Computed values

LAK on r2SCAN geometries gives an In atom (with a share of the trapped electrons; neighbours O at 2.10, 2.31 and 2.43 Å; nearest metal Zn at 2.64 Å; 2.85 Å from the defect) at interstitial H (charge -1; as a hydroxyl; nearest metals Ga at 2.3 Å, Ga at 2.5 Å, Zn at 2.8 Å, In at 2.9 Å and In at 3.0 Å) in InGaZnO<sub>4</sub> with an amorphous structure (remark: such values missed their lab check, which had only other elements; a learned potential made the glass; it may ionize in a larger cell; metals trap two of the electrons, and in HSE06 such forms are almost never as stable as charge +1; includes a lasting rearrangement of the glass) a nuclear quadrupole interaction constant C_Q(¹¹⁵In) of -440 MHz and an EFG asymmetry parameter η of 0.51.